{"compound": "HfCo2Si2", "space_group": "I4/mmm", "system": "(111) top surface, current along [1-10], single crystal with fully diffuse surfaces", "method": "r2SCAN + a Boltzmann size-effect model", "remark": "not checked against measurements; its bulk resistivity comes from a calculation that missed its lab check", "295 K resistivity of a square nanowire, 5 nm × 5 nm cross-section [μΩ cm]": 53.1, "295 K resistivity of a square nanowire, 10 nm × 10 nm cross-section [μΩ cm]": 35.8, "295 K resistivity of a square nanowire, 20 nm × 20 nm cross-section [μΩ cm]": 26.6}
{"compound": "Heusler ScCu2In", "space_group": "Fm-3m", "system": "(001) top surface, current in that plane and perpendicular to [110], single crystal with fully diffuse surfaces", "method": "r2SCAN + a Boltzmann size-effect model", "remark": "not checked against measurements; its bulk resistivity comes from a calculation that missed its lab check", "295 K resistivity of a square nanowire, 5 nm × 5 nm cross-section [μΩ cm]": 45.3, "295 K resistivity of a square nanowire, 10 nm × 10 nm cross-section [μΩ cm]": 28.9, "295 K resistivity of a square nanowire, 20 nm × 20 nm cross-section [μΩ cm]": 20.9}
{"compound": "ThCr2Si2-type Co2ScSi2", "system": "single-crystalline, specularity parameter p = 0, average over crystal orientations", "method": "PBEsol + a Boltzmann size-effect model", "remark": "not checked against measurements; its bulk resistivity comes from a calculation that missed its lab check", "295 K resistivity of a square nanowire, 5 nm × 5 nm cross-section [μΩ cm]": 49.0, "295 K resistivity of a square nanowire, 10 nm × 10 nm cross-section [μΩ cm]": 33.6, "295 K resistivity of a square nanowire, 20 nm × 20 nm cross-section [μΩ cm]": 25.7, "295 K resistivity of a square nanowire, 50 nm × 50 nm cross-section [μΩ cm]": 21.1}
{"compound": "CaPd5", "space_group": "P6/mmm", "system": "single-crystalline, specularity parameter p = 0, average over crystal orientations", "method": "r2SCAN + a Boltzmann size-effect model", "remark": "not checked against measurements; its bulk resistivity comes from a calculation that missed its lab check", "295 K resistivity of a square nanowire, 5 nm × 5 nm cross-section [μΩ cm]": 41.7, "295 K resistivity of a square nanowire, 10 nm × 10 nm cross-section [μΩ cm]": 30.7, "295 K resistivity of a square nanowire, 20 nm × 20 nm cross-section [μΩ cm]": 25.2, "295 K resistivity of a square nanowire, 50 nm × 50 nm cross-section [μΩ cm]": 22.0}
{"compound": "Al2IrLi", "space_group": "Fm-3m", "system": "(111) single crystal, in-plane transport perpendicular to [10-1], fully diffuse surface scattering (p = 0)", "method": "r2SCAN + a Boltzmann size-effect model", "remark": "not checked against measurements; its bulk resistivity comes from a calculation that missed its lab check", "295 K resistivity of a square nanowire, 5 nm × 5 nm cross-section [μΩ cm]": 26.6, "295 K resistivity of a square nanowire, 10 nm × 10 nm cross-section [μΩ cm]": 18.0, "295 K resistivity of a square nanowire, 20 nm × 20 nm cross-section [μΩ cm]": 13.7}
{"compound": "Mg2Rh", "space_group": "I4/mmm", "system": "single-crystalline, specularity parameter p = 0, average over crystal orientations", "method": "PBEsol + a Boltzmann size-effect model", "remark": "not checked against measurements; its bulk resistivity comes from a calculation that missed its lab check", "295 K resistivity of a square nanowire, 5 nm × 5 nm cross-section [μΩ cm]": 31.7, "295 K resistivity of a square nanowire, 10 nm × 10 nm cross-section [μΩ cm]": 19.1, "295 K resistivity of a square nanowire, 20 nm × 20 nm cross-section [μΩ cm]": 12.6, "295 K resistivity of a square nanowire, 50 nm × 50 nm cross-section [μΩ cm]": 8.68}
{"compound": "B2 AuMg", "system": "(111) single crystal, in-plane transport perpendicular to [10-1], fully diffuse surface scattering (p = 0)", "method": "r2SCAN + a Boltzmann size-effect model", "remark": "not checked against measurements; its bulk resistivity comes from a calculation that missed its lab check", "295 K resistivity of a square nanowire, 5 nm × 5 nm cross-section [μΩ cm]": 22.7, "295 K resistivity of a square nanowire, 10 nm × 10 nm cross-section [μΩ cm]": 14.3, "295 K resistivity of a square nanowire, 20 nm × 20 nm cross-section [μΩ cm]": 9.93}
{"compound": "Be2Ta3", "space_group": "P4/mbm", "system": "monocrystalline with (001) top facet, current flow along [100], zero surface specularity", "method": "r2SCAN + a Boltzmann size-effect model", "remark": "not checked against measurements; its bulk resistivity comes from a calculation that missed its lab check; the phonons aren't converged", "295 K resistivity of a square nanowire, 5 nm × 5 nm cross-section [μΩ cm]": 65.0, "295 K resistivity of a square nanowire, 10 nm × 10 nm cross-section [μΩ cm]": 51.0, "295 K resistivity of a square nanowire, 20 nm × 20 nm cross-section [μΩ cm]": 44.3}
{"compound": "NiAs-type IrSn", "space_group": "P63/mmc", "system": "averaged over orientations, single crystal with fully diffuse surfaces", "method": "PBEsol + a Boltzmann size-effect model", "remark": "not checked against measurements; its bulk resistivity comes from a calculation that missed its lab check", "295 K resistivity of a square nanowire, 5 nm × 5 nm cross-section [μΩ cm]": 33.3, "295 K resistivity of a square nanowire, 10 nm × 10 nm cross-section [μΩ cm]": 21.8, "295 K resistivity of a square nanowire, 20 nm × 20 nm cross-section [μΩ cm]": 15.9, "295 K resistivity of a square nanowire, 50 nm × 50 nm cross-section [μΩ cm]": 12.4}
{"compound": "CuNi2Ti", "space_group": "Pmmn", "system": "upper face (100), I parallel to the (100) plane and ⊥ [001], single grain, diffuse surfaces (p = 0), lattice parameters with a less than b", "method": "r2SCAN + a Boltzmann size-effect model", "remark": "not checked against measurements; its bulk resistivity comes from a calculation that missed its lab check", "295 K resistivity of a square nanowire, 5 nm × 5 nm cross-section [μΩ cm]": 34.8, "295 K resistivity of a square nanowire, 10 nm × 10 nm cross-section [μΩ cm]": 23.4, "295 K resistivity of a square nanowire, 20 nm × 20 nm cross-section [μΩ cm]": 17.7}
{"compound": "PtPb", "space_group": "P63/mmc", "system": "(11-20) top surface, current in that plane and perpendicular to [0001], single crystal with fully diffuse surfaces", "method": "r2SCAN + a Boltzmann size-effect model", "remark": "not checked against measurements; its bulk resistivity comes from a calculation that missed its lab check", "295 K resistivity of a square nanowire, 5 nm × 5 nm cross-section [μΩ cm]": 30.7, "295 K resistivity of a square nanowire, 10 nm × 10 nm cross-section [μΩ cm]": 22.1, "295 K resistivity of a square nanowire, 20 nm × 20 nm cross-section [μΩ cm]": 17.7}
{"compound": "beta-AlLi", "system": "single-crystalline, specularity parameter p = 0, average over crystal orientations", "method": "PBEsol + a Boltzmann size-effect model", "remark": "not checked against measurements; its bulk resistivity comes from a calculation that missed its lab check", "295 K resistivity of a square nanowire, 5 nm × 5 nm cross-section [μΩ cm]": 97.7, "295 K resistivity of a square nanowire, 10 nm × 10 nm cross-section [μΩ cm]": 66.1, "295 K resistivity of a square nanowire, 20 nm × 20 nm cross-section [μΩ cm]": 49.8, "295 K resistivity of a square nanowire, 50 nm × 50 nm cross-section [μΩ cm]": 39.8}
{"compound": "D022 Al3Hf", "space_group": "I4/mmm", "system": "D0_22 structure, (101) single crystal, in-plane transport perpendicular to [010], fully diffuse surface scattering (p = 0)", "method": "r2SCAN + a Boltzmann size-effect model", "remark": "not checked against measurements; its bulk resistivity comes from a calculation that missed its lab check", "295 K resistivity of a square nanowire, 5 nm × 5 nm cross-section [μΩ cm]": 41.6, "295 K resistivity of a square nanowire, 10 nm × 10 nm cross-section [μΩ cm]": 25.6, "295 K resistivity of a square nanowire, 20 nm × 20 nm cross-section [μΩ cm]": 17.5}
{"compound": "D0a MoNi3", "system": "upper face (011), I parallel to the (011) plane and ⊥ [100], single grain, diffuse surfaces (p = 0), lattice parameters with a less than b", "method": "r2SCAN + a Boltzmann size-effect model", "remark": "not checked against measurements; its bulk resistivity comes from a calculation that missed its lab check", "295 K resistivity of a square nanowire, 5 nm × 5 nm cross-section [μΩ cm]": 59.3, "295 K resistivity of a square nanowire, 10 nm × 10 nm cross-section [μΩ cm]": 45.2, "295 K resistivity of a square nanowire, 20 nm × 20 nm cross-section [μΩ cm]": 38.0}
{"compound": "CaNi2Ge2", "space_group": "I4/mmm", "system": "(101) top surface, current in that plane and perpendicular to [010], single crystal with fully diffuse surfaces", "method": "r2SCAN + a Boltzmann size-effect model", "remark": "not checked against measurements; its bulk resistivity comes from a calculation that missed its lab check", "295 K resistivity of a square nanowire, 5 nm × 5 nm cross-section [μΩ cm]": 37.2, "295 K resistivity of a square nanowire, 10 nm × 10 nm cross-section [μΩ cm]": 26.4, "295 K resistivity of a square nanowire, 20 nm × 20 nm cross-section [μΩ cm]": 21.2}
{"compound": "CaGe2Rh2", "space_group": "I4/mmm", "system": "single-crystalline, specularity parameter p = 0, average over crystal orientations", "method": "r2SCAN+SOC + a Boltzmann size-effect model", "remark": "not checked against measurements; its bulk resistivity comes from a calculation that missed its lab check", "295 K resistivity of a square nanowire, 5 nm × 5 nm cross-section [μΩ cm]": 52.1, "295 K resistivity of a square nanowire, 10 nm × 10 nm cross-section [μΩ cm]": 33.1, "295 K resistivity of a square nanowire, 20 nm × 20 nm cross-section [μΩ cm]": 23.4, "295 K resistivity of a square nanowire, 50 nm × 50 nm cross-section [μΩ cm]": 17.6}